Within transition-state theory on ωB97M-V//r2SCAN+rVV10, the reaction [C5H7O2]* + MoO2Cl2 → Cl* + [C5H7O2]MoO2Cl* at a full inhibitor layer of acetylacetone (enol) (bound by Hacac → C5H7O2* + H*; 0.7 per nm²) on a-SiO₂ with an OH site density of 4.1 sites/nm² (10 Pa gas pressure, 1.45 nm² cell) (remark: not checked against measurements; one patch of a glass that a learned potential made; the slab has a lower form; with estimated vibrations) is found to have a log10 of the rate constant of the reaction from the adsorbed state in s⁻¹ (400 °C) of 1.2.